DFT results

HfZrO4 (Pc), C on O's site next to Y on Zr's site, polar orthorhombic phase, Hf and Zr in alternate (001) planes, charge 0, spin 1/2, on the O site with 2 Hf and 1 Zr at a mean 2.11 Å, about C1 symmetry, nucleus: O with 2 Zr at 2.03 to 2.11 Å and 1 Hf at 2.24 Å, 2.75 Å from the atom with the most spin | hybrid DFT (HSE06) (remark: this charge is never the stable one) | smallest-magnitude principal value of the ¹⁷O hyperfine tensor -5.83 MHz | oxygen-17 hyperfine interaction tensor eigenvalue with the middle absolute value -5.98 MHz | principal component of A(¹⁷O) with the largest absolute value -16.1 MHz | A_iso^core(¹⁷O) 2.53 MHz